Relaxed structures from a DFT study of S at the coincidence interface of Ru(0001) with Ta-terminated WC-type TaN(0001)

They can include metastable forms and reference structures, such as a clean host or a free molecule. Learned potentials proposed many of the starting structures, and made any amorphous part.

A periodic cell (N39Ru95STa52), relaxed in r2SCAN with the first 42 atoms held:
187
Lattice="10.8172 0 0 -5.4086 9.368 0 -5.4086 3.1227 23.8692" pbc="T T T"
Ru -0.046 1.542 0.071
Ru 8.016 1.461 0.108
Ru 2.66 1.69 0.108
Ru -1.348 3.868 0.1
Ru 1.404 4 0.096
Ru -2.651 6.147 0.096
Ru -0.004 6.244 0.089
Ru 5.537 6.213 0.108
Ru 2.725 6.268 0.1
Ru -4.056 8.632 0.071
Ru -1.39 8.596 0.1
Ru 1.235 8.585 0.096
Ru 4.089 8.559 0.071
Ru 5.303 1.584 0.248
Ru 6.787 3.802 0.248
Ru 4.124 3.978 0.248
N 0.848 2.87 20.222
N -6.237 6.509 20.219
N -3.352 7.193 20.222
N 2.492 8.669 20.222
N -5.413 9.367 20.196
N -2.526 10.082 20.219
N -7.475 11.509 20.219
N 3.747 3.616 20.254
N -4.156 4.309 20.254
N -1.231 5.017 20.259
N 1.672 5.795 20.259
N -0.453 7.92 20.259
N 0.396 10.807 20.254
Ta 5.404 3.121 21.706
Ta -2.441 3.787 21.707
Ta 0.52 4.522 21.709
Ta 3.342 5.363 21.707
Ta -4.619 5.99 21.709
Ta -1.757 6.651 21.709
Ta 1.225 7.559 21.709
Ta -6.657 8.221 21.673
Ta -3.798 8.862 21.673
Ta -0.914 9.583 21.707
Ta -8.734 10.367 21.709
Ta -5.783 11.017 21.673
Ta -2.886 11.743 21.709
Ru 0.007 4.676 2.224
Ru -1.348 7.028 2.229
Ru 1.368 7.025 2.219
Ru -5.398 9.363 2.239
Ru -1.368 2.305 2.253
Ru 1.332 2.346 2.268
Ru 6.764 2.297 2.324
Ru 4.032 2.363 2.323
Ru -2.681 4.662 2.277
Ru 2.723 4.701 2.268
Ru 5.462 4.698 2.321
Ru -4.022 7.045 2.261
Ru 4.114 7.02 2.25
Ru 2.722 9.335 2.26
Ru -2.715 9.404 2.255
Ru -0.015 9.365 2.271
Ru 0.02 6.244 4.338
Ru 0.012 1.55 4.37
Ru 8.131 1.533 4.38
Ru 2.707 1.563 4.385
Ru 5.422 1.554 4.411
Ru -1.331 3.889 4.385
Ru 1.369 3.903 4.354
Ru 4.084 3.905 4.407
Ru 6.793 3.89 4.41
Ru -2.678 6.247 4.37
Ru 2.738 6.246 4.356
Ru 5.445 6.253 4.388
Ru -4.035 8.588 4.376
Ru -1.339 8.588 4.369
Ru 1.37 8.576 4.36
Ru 4.082 8.574 4.38
Ru -1.327 2.311 6.522
Ru 1.366 2.333 6.533
Ru 4.081 2.325 6.543
Ru -2.676 4.697 6.527
Ru 0.038 4.688 6.481
Ru 2.74 4.675 6.506
Ru -4.014 7.029 6.543
Ru -1.324 7.04 6.505
Ru 1.412 7.017 6.489
Ru 4.1 7.011 6.539
Ru -5.381 9.36 6.532
Ru -2.678 9.371 6.53
Ru 0.04 9.358 6.532
Ru 6.795 2.33 6.552
Ru 5.444 4.677 6.553
Ru 2.733 9.35 6.55
S -1.662 3.655 8.451
Ru 1.391 3.86 8.584
Ru 2.767 6.2 8.629
Ru 0.048 6.298 8.551
Ru 1.401 8.514 8.634
Ru -1.31 8.617 8.641
Ru 0.032 1.506 8.668
Ru 8.127 1.493 8.725
Ru 2.704 1.565 8.663
Ru 5.452 1.55 8.675
Ru 4.064 3.868 8.656
Ru 6.785 3.903 8.698
Ru 5.472 6.239 8.671
Ru -2.659 6.32 8.673
Ru -4.034 8.598 8.663
Ru 4.096 8.558 8.668
Ru -0.287 4.586 10.388
Ru 2.683 4.57 10.743
Ru 1.379 6.797 10.718
Ru -1.202 7.074 10.721
Ru 4.114 2.316 10.823
Ru 1.245 2.394 10.817
Ru 5.363 4.606 10.807
Ru 4.132 6.935 10.82
Ru -3.961 7.112 10.827
Ru -2.652 9.422 10.832
Ru 0.099 9.356 10.776
Ru 6.737 2.363 10.859
Ru -2.831 4.82 10.938
Ru 2.71 9.18 10.851
Ru -5.414 9.347 10.852
Ru -1.42 2.333 10.966
Ta 0.47 4.559 12.928
Ta 2.486 2.381 13.064
Ta 5.371 3.12 13.1
Ta -2.496 3.798 13.114
Ta 3.291 5.379 13.061
Ta -4.659 6.001 13.075
Ta -1.814 6.685 13.101
Ta 1.184 7.568 13.078
Ta -6.688 8.213 13.1
Ta -3.813 8.867 13.099
Ta -0.929 9.587 13.076
Ta 2.068 10.358 13.081
Ta -5.796 10.988 13.109
N 0.82 2.891 14.522
N 3.717 3.622 14.525
N -4.184 4.319 14.542
N -1.264 5.033 14.509
N 1.626 5.798 14.496
N -0.479 7.922 14.535
N 0.377 10.809 14.537
N -2.086 2.135 14.573
N 4.544 6.512 14.563
N -3.389 7.199 14.575
N 2.469 8.67 14.565
N -5.435 9.359 14.591
N -2.548 10.086 14.559
Ta 2.473 2.414 15.947
Ta 0.397 4.572 15.914
Ta 3.301 5.295 15.944
Ta 1.213 7.452 15.948
Ta 5.383 3.125 15.957
Ta -2.512 3.835 15.962
Ta -4.603 6.001 15.96
Ta -1.691 6.719 15.956
Ta -6.686 8.17 15.966
Ta -3.772 8.886 15.967
Ta -0.867 9.611 15.955
Ta 2.051 10.328 15.961
Ta -5.841 11.053 15.963
N 0.821 2.898 17.38
N 3.726 3.612 17.389
N -4.176 4.319 17.395
N -1.255 5.04 17.387
N 1.642 5.77 17.381
N -6.261 6.484 17.391
N -3.345 7.196 17.395
N -0.441 7.924 17.394
N 2.466 8.649 17.393
N -5.426 9.369 17.392
N -2.514 10.094 17.39
N 0.39 10.81 17.395
N -7.507 11.53 17.394
Ta 5.396 3.123 18.833
Ta -2.499 3.836 18.829
Ta 0.413 4.568 18.824
Ta 3.317 5.294 18.825
Ta -4.585 5.998 18.828
Ta -1.675 6.715 18.833
Ta 1.228 7.45 18.831
Ta -6.672 8.169 18.816
Ta -3.757 8.883 18.816
Ta -0.853 9.605 18.829
Ta -8.755 10.328 18.828
Ta -5.83 11.051 18.814
Ta -2.921 11.777 18.823

A periodic cell (N39Ru95STa52), relaxed in r2SCAN with the first 42 atoms held:
187
Lattice="10.8172 0 0 -5.4086 9.368 0 -5.4086 3.1227 23.8692" pbc="T T T"
Ru -0.046 1.542 0.071
Ru 8.016 1.461 0.108
Ru 2.66 1.69 0.108
Ru -1.348 3.868 0.1
Ru 1.404 4 0.096
Ru -2.651 6.147 0.096
Ru -0.004 6.244 0.089
Ru 5.537 6.213 0.108
Ru 2.725 6.268 0.1
Ru -4.056 8.632 0.071
Ru -1.39 8.596 0.1
Ru 1.235 8.585 0.096
Ru 4.089 8.559 0.071
Ru 5.303 1.584 0.248
Ru 6.787 3.802 0.248
Ru 4.124 3.978 0.248
N 0.848 2.87 20.222
N -6.237 6.509 20.219
N -3.352 7.193 20.222
N 2.492 8.669 20.222
N -5.413 9.367 20.196
N -2.526 10.082 20.219
N -7.475 11.509 20.219
N 3.747 3.616 20.254
N -4.156 4.309 20.254
N -1.231 5.017 20.259
N 1.672 5.795 20.259
N -0.453 7.92 20.259
N 0.396 10.807 20.254
Ta 5.404 3.121 21.706
Ta -2.441 3.787 21.707
Ta 0.52 4.522 21.709
Ta 3.342 5.363 21.707
Ta -4.619 5.99 21.709
Ta -1.757 6.651 21.709
Ta 1.225 7.559 21.709
Ta -6.657 8.221 21.673
Ta -3.798 8.862 21.673
Ta -0.914 9.583 21.707
Ta -8.734 10.367 21.709
Ta -5.783 11.017 21.673
Ta -2.886 11.743 21.709
Ru -1.385 2.322 2.249
Ru -0.01 4.693 2.222
Ru -1.366 7.044 2.223
Ru 1.349 7.039 2.221
Ru -5.416 9.383 2.24
Ru 6.745 2.314 2.325
Ru 1.316 2.368 2.261
Ru 4.015 2.386 2.324
Ru -2.701 4.68 2.271
Ru 2.707 4.718 2.272
Ru 5.44 4.717 2.323
Ru 4.093 7.037 2.258
Ru -4.044 7.062 2.264
Ru -2.731 9.422 2.252
Ru -0.031 9.38 2.271
Ru 2.704 9.352 2.264
Ru -0.013 6.272 4.346
Ru -0.019 1.592 4.367
Ru 2.678 1.598 4.387
Ru 5.386 1.586 4.413
Ru 8.102 1.573 4.382
Ru -1.365 3.924 4.363
Ru 1.335 3.937 4.363
Ru 4.05 3.942 4.42
Ru 6.756 3.924 4.412
Ru -2.707 6.276 4.367
Ru 2.701 6.275 4.367
Ru 5.413 6.283 4.389
Ru -4.06 8.623 4.374
Ru -1.37 8.619 4.37
Ru 1.336 8.603 4.363
Ru 4.052 8.609 4.369
Ru -1.377 2.379 6.523
Ru 1.325 2.388 6.533
Ru -2.724 4.739 6.533
Ru -0.035 4.72 6.508
Ru 2.687 4.718 6.528
Ru -4.066 7.078 6.544
Ru -1.368 7.088 6.512
Ru 1.354 7.058 6.504
Ru 4.054 7.062 6.533
Ru -5.403 9.421 6.502
Ru -2.716 9.423 6.538
Ru 0 9.406 6.53
Ru 2.69 9.405 6.515
Ru 4.039 2.382 6.559
Ru 6.751 2.385 6.551
Ru 5.393 4.739 6.553
Ru -0.031 1.613 8.639
Ru -1.411 3.941 8.626
Ru 1.29 3.95 8.611
Ru 2.715 6.248 8.622
Ru -2.713 6.341 8.642
Ru -0.025 6.296 8.576
Ru 1.375 8.599 8.623
Ru -1.348 8.683 8.631
Ru 4.077 8.671 8.591
Ru 2.663 1.639 8.669
Ru 5.41 1.613 8.67
Ru 8.094 1.58 8.656
Ru 4.037 3.957 8.694
Ru 6.732 3.975 8.666
Ru 5.399 6.317 8.712
Ru -4.048 8.67 8.652
S 4.333 7.436 10.576
Ru -0.146 4.782 10.698
Ru 1.36 6.938 10.67
Ru -1.253 7.175 10.698
Ru -1.436 2.385 10.81
Ru 4.093 2.395 10.821
Ru 6.725 2.445 10.827
Ru 1.225 2.47 10.815
Ru 2.61 4.594 10.805
Ru -2.774 4.806 10.767
Ru 2.695 9.296 10.822
Ru 0.114 9.418 10.769
Ru -2.673 9.508 10.82
Ru 5.401 4.654 10.884
Ru -3.944 7.147 10.902
Ru -5.35 9.481 10.868
Ta -6.658 8.141 13.013
Ta 2.527 2.333 13.075
Ta 5.413 3.071 13.114
Ta -2.418 3.762 13.071
Ta 0.528 4.49 13.085
Ta 3.36 5.31 13.071
Ta -4.575 5.901 13.101
Ta -1.74 6.601 13.087
Ta 1.204 7.522 13.083
Ta -3.781 8.824 13.099
Ta -0.917 9.539 13.072
Ta 2.09 10.336 13.07
Ta -5.76 10.987 13.085
N 3.746 3.585 14.533
N -4.145 4.27 14.548
N -1.217 4.985 14.539
N 1.671 5.764 14.524
N -0.45 7.882 14.536
N 2.508 8.636 14.527
N -5.415 9.321 14.547
N 0.402 10.769 14.539
N -2.056 2.11 14.554
N 0.857 2.834 14.56
N 4.596 6.466 14.561
N -3.335 7.16 14.574
N -2.52 10.045 14.565
Ta 1.243 7.424 15.949
Ta -6.658 8.14 15.938
Ta 2.499 2.379 15.957
Ta 5.409 3.093 15.963
Ta -2.484 3.803 15.956
Ta 0.426 4.54 15.955
Ta 3.333 5.27 15.952
Ta -4.57 5.971 15.964
Ta -1.663 6.69 15.958
Ta -3.747 8.853 15.96
Ta -0.842 9.579 15.956
Ta 2.078 10.3 15.95
Ta -5.819 11.018 15.955
N 0.839 2.869 17.39
N 3.746 3.592 17.394
N -4.155 4.297 17.397
N -1.241 5.019 17.395
N 1.665 5.754 17.392
N -6.241 6.468 17.387
N -3.325 7.178 17.394
N -0.422 7.905 17.395
N 2.489 8.629 17.383
N -5.413 9.345 17.381
N -2.497 10.071 17.391
N 0.41 10.787 17.394
N -7.49 11.507 17.388
Ta 5.407 3.112 18.835
Ta -2.491 3.825 18.83
Ta 0.423 4.558 18.834
Ta 3.329 5.284 18.828
Ta -4.575 5.989 18.828
Ta -1.666 6.705 18.835
Ta 1.239 7.441 18.831
Ta -6.662 8.159 18.809
Ta -3.749 8.872 18.814
Ta -0.844 9.594 18.83
Ta -8.746 10.317 18.824
Ta -5.823 11.038 18.812
Ta -2.912 11.766 18.827

A periodic cell (N39Ru95STa52), relaxed in r2SCAN with the first 42 atoms held:
187
Lattice="10.8172 0 0 -5.4086 9.368 0 -5.4086 3.1227 23.8692" pbc="T T T"
Ru -0.046 1.542 0.071
Ru 8.016 1.461 0.108
Ru 2.66 1.69 0.108
Ru -1.348 3.868 0.1
Ru 1.404 4 0.096
Ru -2.651 6.147 0.096
Ru -0.004 6.244 0.089
Ru 5.537 6.213 0.108
Ru 2.725 6.268 0.1
Ru -4.056 8.632 0.071
Ru -1.39 8.596 0.1
Ru 1.235 8.585 0.096
Ru 4.089 8.559 0.071
Ru 5.303 1.584 0.248
Ru 6.787 3.802 0.248
Ru 4.124 3.978 0.248
N 0.848 2.87 20.222
N -6.237 6.509 20.219
N -3.352 7.193 20.222
N 2.492 8.669 20.222
N -5.413 9.367 20.196
N -2.526 10.082 20.219
N -7.475 11.509 20.219
N 3.747 3.616 20.254
N -4.156 4.309 20.254
N -1.231 5.017 20.259
N 1.672 5.795 20.259
N -0.453 7.92 20.259
N 0.396 10.807 20.254
Ta 5.404 3.121 21.706
Ta -2.441 3.787 21.707
Ta 0.52 4.522 21.709
Ta 3.342 5.363 21.707
Ta -4.619 5.99 21.709
Ta -1.757 6.651 21.709
Ta 1.225 7.559 21.709
Ta -6.657 8.221 21.673
Ta -3.798 8.862 21.673
Ta -0.914 9.583 21.707
Ta -8.734 10.367 21.709
Ta -5.783 11.017 21.673
Ta -2.886 11.743 21.709
Ru -1.381 2.305 2.25
Ru -0.005 4.676 2.222
Ru -1.36 7.031 2.222
Ru 1.356 7.026 2.222
Ru 4.097 7.021 2.25
Ru -5.412 9.367 2.237
Ru 6.75 2.298 2.323
Ru 1.318 2.351 2.264
Ru 4.02 2.369 2.324
Ru -2.695 4.664 2.269
Ru 2.712 4.703 2.268
Ru 5.447 4.698 2.324
Ru -4.037 7.046 2.265
Ru 2.708 9.336 2.264
Ru -2.726 9.407 2.25
Ru -0.026 9.366 2.268
Ru -0.002 6.244 4.345
Ru 8.113 1.541 4.383
Ru -0.013 1.555 4.37
Ru 2.683 1.569 4.383
Ru 5.396 1.554 4.408
Ru -1.362 3.888 4.362
Ru 1.35 3.908 4.364
Ru 4.055 3.914 4.409
Ru 6.769 3.895 4.409
Ru -2.701 6.24 4.364
Ru 2.718 6.245 4.361
Ru 5.423 6.257 4.384
Ru -4.057 8.599 4.371
Ru -1.363 8.599 4.361
Ru 1.345 8.583 4.362
Ru 4.064 8.578 4.37
Ru -1.365 2.329 6.533
Ru 1.337 2.341 6.544
Ru 4.049 2.338 6.545
Ru 6.767 2.337 6.544
Ru -0.017 4.632 6.487
Ru -2.713 4.687 6.538
Ru 2.706 4.675 6.537
Ru 5.408 4.692 6.544
Ru -4.049 7.038 6.545
Ru 1.406 7.039 6.485
Ru 4.073 7.021 6.533
Ru -1.389 7.065 6.487
Ru -5.41 9.367 6.538
Ru -2.709 9.384 6.534
Ru 0.005 9.375 6.537
Ru 2.711 9.355 6.545
S 0.006 6.247 8.13
Ru 1.342 3.878 8.648
Ru -2.718 6.265 8.649
Ru 1.378 8.59 8.649
Ru -0.029 1.547 8.668
Ru 8.107 1.53 8.67
Ru 2.679 1.58 8.669
Ru 5.419 1.563 8.667
Ru -1.418 3.846 8.669
Ru 4.052 3.893 8.667
Ru 6.753 3.911 8.667
Ru 2.785 6.216 8.669
Ru 5.439 6.256 8.67
Ru -4.054 8.618 8.669
Ru 4.082 8.569 8.668
Ru -1.368 8.67 8.671
Ru -0.097 4.801 10.638
Ru 1.302 6.883 10.643
Ru -1.201 7.05 10.645
Ru -1.436 2.325 10.835
Ru 4.099 2.349 10.829
Ru 1.261 2.375 10.828
Ru 6.732 2.376 10.83
Ru 2.67 4.605 10.792
Ru 5.393 4.641 10.829
Ru -2.755 4.752 10.796
Ru 4.115 6.961 10.836
Ru -3.982 7.086 10.828
Ru 2.72 9.274 10.829
Ru -2.678 9.449 10.837
Ru 0.084 9.378 10.795
Ru -5.41 9.367 10.855
Ta 0.514 4.487 13.038
Ta -1.788 6.673 13.041
Ta 1.256 7.574 13.041
Ta 2.52 2.368 13.08
Ta 5.403 3.122 13.099
Ta -2.445 3.798 13.086
Ta 3.332 5.356 13.085
Ta -4.626 5.997 13.08
Ta -6.653 8.22 13.101
Ta -3.801 8.867 13.101
Ta -0.903 9.581 13.086
Ta 2.09 10.368 13.08
Ta -5.786 11.013 13.101
N 3.745 3.614 14.537
N -4.158 4.313 14.537
N -1.233 5.029 14.511
N 1.661 5.788 14.51
N -0.444 7.915 14.511
N 0.398 10.807 14.537
N -2.064 2.143 14.566
N 0.846 2.866 14.558
N 4.576 6.511 14.566
N -3.356 7.197 14.559
N 2.495 8.67 14.559
N -5.414 9.367 14.588
N -2.527 10.078 14.566
Ta 0.418 4.57 15.939
Ta -1.667 6.715 15.94
Ta 1.234 7.447 15.94
Ta 2.494 2.406 15.959
Ta 5.404 3.122 15.959
Ta -2.494 3.836 15.954
Ta 3.325 5.293 15.954
Ta -4.578 6 15.959
Ta -6.665 8.169 15.966
Ta -3.751 8.882 15.966
Ta -0.846 9.604 15.954
Ta 2.07 10.327 15.959
Ta -5.825 11.049 15.966
N 0.834 2.892 17.39
N 3.742 3.609 17.394
N -4.16 4.317 17.394
N -1.245 5.041 17.387
N 1.658 5.771 17.387
N -6.245 6.483 17.393
N -3.328 7.194 17.39
N -0.426 7.92 17.388
N 2.479 8.647 17.39
N -5.413 9.367 17.392
N -2.5 10.089 17.393
N 0.404 10.807 17.395
N -7.495 11.529 17.392
Ta 5.404 3.121 18.834
Ta -2.493 3.836 18.828
Ta 0.42 4.568 18.829
Ta 3.326 5.293 18.828
Ta -4.577 5.998 18.827
Ta -1.668 6.714 18.829
Ta 1.235 7.45 18.829
Ta -6.665 8.169 18.816
Ta -3.75 8.881 18.816
Ta -0.846 9.603 18.828
Ta -8.749 10.327 18.827
Ta -5.824 11.05 18.816
Ta -2.913 11.775 18.827

A periodic cell (N39Ru96STa52), relaxed in r2SCAN with the first 42 atoms held:
188
Lattice="10.8172 0 0 -5.4086 9.368 0 -5.4086 3.1227 23.8692" pbc="T T T"
Ru -0.046 1.542 0.071
Ru 8.016 1.461 0.108
Ru 2.66 1.69 0.108
Ru -1.348 3.868 0.1
Ru 1.404 4 0.096
Ru -2.651 6.147 0.096
Ru -0.004 6.244 0.089
Ru 5.537 6.213 0.108
Ru 2.725 6.268 0.1
Ru -4.056 8.632 0.071
Ru -1.39 8.596 0.1
Ru 1.235 8.585 0.096
Ru 4.089 8.559 0.071
Ru 5.303 1.584 0.248
Ru 6.787 3.802 0.248
Ru 4.124 3.978 0.248
N 0.848 2.87 20.222
N -6.237 6.509 20.219
N -3.352 7.193 20.222
N 2.492 8.669 20.222
N -5.413 9.367 20.196
N -2.526 10.082 20.219
N -7.475 11.509 20.219
N 3.747 3.616 20.254
N -4.156 4.309 20.254
N -1.231 5.017 20.259
N 1.672 5.795 20.259
N -0.453 7.92 20.259
N 0.396 10.807 20.254
Ta 5.404 3.121 21.706
Ta -2.441 3.787 21.707
Ta 0.52 4.522 21.709
Ta 3.342 5.363 21.707
Ta -4.619 5.99 21.709
Ta -1.757 6.651 21.709
Ta 1.225 7.559 21.709
Ta -6.657 8.221 21.673
Ta -3.798 8.862 21.673
Ta -0.914 9.583 21.707
Ta -8.734 10.367 21.709
Ta -5.783 11.017 21.673
Ta -2.886 11.743 21.709
Ru -1.383 2.303 2.241
Ru -0.006 4.676 2.213
Ru -1.361 7.03 2.213
Ru 1.356 7.026 2.213
Ru 4.098 7.021 2.24
Ru -5.413 9.367 2.227
Ru -2.728 9.408 2.24
Ru 1.318 2.349 2.254
Ru 6.752 2.296 2.309
Ru 4.017 2.368 2.309
Ru -2.695 4.663 2.263
Ru 2.711 4.704 2.263
Ru 5.447 4.701 2.31
Ru -4.039 7.047 2.255
Ru 2.709 9.337 2.255
Ru -0.027 9.365 2.263
Ru -1.355 3.887 4.349
Ru 1.341 3.901 4.346
Ru -2.703 6.25 4.346
Ru -0.004 6.243 4.323
Ru 2.714 6.251 4.349
Ru -1.368 8.593 4.348
Ru 1.352 8.578 4.346
Ru 8.111 1.54 4.371
Ru -0.013 1.557 4.356
Ru 2.683 1.569 4.37
Ru 5.394 1.561 4.392
Ru 4.06 3.911 4.393
Ru 6.762 3.891 4.393
Ru 5.421 6.256 4.371
Ru -4.057 8.597 4.356
Ru 4.061 8.578 4.356
Ru -1.368 2.326 6.517
Ru 1.333 2.33 6.524
Ru 4.05 2.337 6.529
Ru 6.762 2.341 6.529
Ru -2.717 4.692 6.478
Ru -0.016 4.668 6.471
Ru 2.698 4.67 6.478
Ru 5.405 4.688 6.528
Ru -4.06 7.044 6.523
Ru -1.362 7.044 6.471
Ru 1.368 7.021 6.471
Ru 4.072 7.022 6.517
Ru -5.412 9.367 6.51
Ru -2.713 9.385 6.517
Ru 0.01 9.372 6.478
Ru 2.718 9.357 6.524
Ru -0.003 6.244 8.511
Ru -0.029 1.547 8.646
Ru 5.415 1.554 8.647
Ru -1.421 3.88 8.574
Ru 1.342 3.876 8.566
Ru 4.044 3.896 8.647
Ru 6.758 3.914 8.646
Ru 2.754 6.197 8.575
Ru -2.725 6.263 8.566
Ru -4.057 8.614 8.645
Ru 1.375 8.592 8.566
Ru 4.078 8.57 8.645
Ru -1.34 8.654 8.575
Ru 8.111 1.536 8.656
Ru 2.68 1.571 8.655
Ru 5.427 6.256 8.655
Ru -0.046 4.546 10.541
Ru -1.452 7.131 10.542
Ru 1.491 7.055 10.542
Ru -1.441 2.36 10.817
Ru 4.088 2.362 10.793
Ru 6.722 2.359 10.793
Ru 2.66 4.591 10.789
Ru 5.407 4.643 10.793
Ru -2.763 4.764 10.788
Ru 4.083 6.939 10.818
Ru -5.41 9.367 10.81
Ru -2.647 9.433 10.818
Ru 0.099 9.375 10.791
Ru 1.24 2.368 10.871
Ru -3.981 7.106 10.869
Ru 2.733 9.259 10.869
S -0.003 6.244 11.88
Ta 2.569 2.341 13.09
Ta 5.404 3.122 13.096
Ta -2.467 3.801 13.089
Ta 0.56 4.318 13.115
Ta 3.341 5.333 13.09
Ta -4.672 5.967 13.09
Ta -1.955 6.714 13.115
Ta 1.381 7.697 13.116
Ta -6.625 8.213 13.101
Ta -3.808 8.893 13.101
Ta -0.888 9.597 13.09
Ta 2.09 10.424 13.09
Ta -5.806 10.991 13.101
N -1.269 5.019 14.546
N 1.689 5.76 14.546
N -0.431 7.952 14.546
N -2.064 2.148 14.584
N 0.852 2.826 14.606
N 3.75 3.604 14.552
N -4.168 4.313 14.552
N 4.573 6.508 14.584
N -3.392 7.211 14.606
N 2.528 8.694 14.607
N -5.413 9.366 14.606
N -2.522 10.075 14.584
N 0.405 10.815 14.552
Ta 2.5 2.396 15.976
Ta 5.404 3.121 15.967
Ta -2.497 3.839 15.966
Ta 0.417 4.566 15.959
Ta 3.325 5.288 15.966
Ta -4.589 5.999 15.976
Ta -1.667 6.718 15.959
Ta 1.238 7.447 15.96
Ta -6.66 8.172 15.981
Ta -3.754 8.883 15.98
Ta -0.841 9.605 15.966
Ta 2.076 10.337 15.976
Ta -5.824 11.044 15.981
N 0.836 2.888 17.404
N 3.743 3.607 17.404
N -4.161 4.317 17.404
N -1.246 5.042 17.396
N 1.657 5.769 17.396
N -6.247 6.483 17.404
N -3.33 7.194 17.404
N -0.424 7.92 17.396
N 2.482 8.649 17.404
N -5.413 9.367 17.403
N -2.498 10.086 17.403
N 0.405 10.808 17.404
N -7.493 11.531 17.403
Ta 5.405 3.121 18.84
Ta -2.493 3.836 18.835
Ta 0.42 4.567 18.836
Ta 3.326 5.292 18.835
Ta -4.577 5.997 18.834
Ta -1.669 6.715 18.836
Ta 1.236 7.45 18.836
Ta -6.665 8.168 18.823
Ta -3.749 8.881 18.823
Ta -0.845 9.604 18.835
Ta -8.748 10.328 18.834
Ta -5.824 11.05 18.823
Ta -2.913 11.775 18.834
